Calculated properties

## Ca2Ti5O9 [P1], (2-10) surface, on: cation
r2SCAN+U results
adsorption energy of CO on a metal or metalloid ion: -2.11 eV

## RbZr6O12 [R-3]
r²SCAN results
volume: 15.0 Å³/atom

## Sr3Ta2O8 [C2/c, no. 15]
G₀W₀@r2SCAN (with r2SCAN's spin-orbit coupling added) results
calculated least direct gap by G0W0 with spin-orbit coupling: 6.22 eV
calculated excess of the least direct gap over the band gap by G0W0 with spin-orbit coupling: 0.00 eV

## chalcopyrite ZnSiAs2, hydrogen in an interstitial position
the study of a defect (r2SCAN, against HSE06's band edges) results
defect's formation energy in mid-gap, under the growth that favours it: 1.84 eV

## Hf5PbSnB8 [P3m1, no. 156]
GGA-PBEsol results
bulk modulus: 150 GPa

## CsCl-type ScCu
r²SCAN results
calculated band gap: 0.00 eV
lab value: band gap = 0 eV (CsCl type, a metal, no gap)

## Cs6Li5AlAs2Te2Se2 [Pma2, no. 28]
r2SCAN+rVV10 results
magnetic moment: 0.00 μB/atom

## Sc4C2SbH2 [P63/mmc, no. 194]
r²SCAN results
magnetic moment: 0.00 μB/atom

## Mg2Cu3Be [P63/mmc, no. 194]
GGA-PBEsol results
bulk modulus: 102 GPa

## Cs2BaSiO4 [P21/c], (100) surface
r²SCAN results
surface energy: 0.36 J/m2

## ZnHfTa2O8 [C2/c, no. 15]
HSE06 results
calculated band gap: 5.69 eV

## Ba31YO31N [C2/m, no. 12]
r2SCAN0 results
magnetic moment: 0.00 μB/atom

## GaHfSe3 [R-3, no. 148]
r2SCAN+rVV10 results
density: 6.54 g/cm³
energy above competing phases: 120 meV/atom
cohesive energy: 4.64 eV/atom

## Ca2Ta3C5 [P2/m, no. 10]
r²SCAN results
density: 8.75 g/cm³
energy above competing phases: 129 meV/atom
cohesive energy: 6.99 eV/atom
states at Fermi level: 0.26 per eV per atom

## SrLu2Y9Zn2S10 [P4/nmm]
r²SCAN results
volume: 21.9 Å³/atom

## Cs6Cu12ScTi2Mo2ReTe8Se12S4 [C2]
HSE06 results
calculated least direct gap: 0.74 eV
calculated band gap with spin-orbit coupling: 0.69 eV

## CsSc4Ir12Zn2Ge2 [I4/mmm, no. 139]
r²SCAN results
calculated band gap: 0.00 eV

## SrMg5Sn3N8 [P1, no. 1]
r²SCAN results
calculated band gap: 1.60 eV

## Hf2TiO6 [Cc, no. 9]
r²SCAN results
volume: 10.9 Å³/atom

## Li3Au5 [Cmmm]
r²SCAN results
formation energy: -0.46 eV/atom

## BaCe2ZrN4 [Cmmm, no. 65]
r²SCAN results
remark: the magnetic order is undecided
largest atomic moment: 0.60 μB
magnetisation: 0.13 T
size of the spin polarisation at Fermi level: 73 %
lead of parallel spins over the best other order: 2 meV per magnetic atom

## (001) SrIr4Al2Si2 surface [P4/mmm, no. 123]
RPBE results
adsorption energy of OH by RPBE: -1.44 eV
adsorption energy of H2O by RPBE: -0.57 eV
adsorption energy of OH less that of H2O by RPBE: -0.86 eV

## GeSi38BC39As [P1, no. 1]
DD-r2SCANH with spin-orbit coupling results
calculated band gap: 3.28 eV

## Ga2AlP3 [Cc], interstitial H
r²SCAN results
binding energy of one added H atom: -2.01 eV
volume that one added H atom takes up: 10.7 Å³
change of the cell's net moment with one H atom added: 1 μB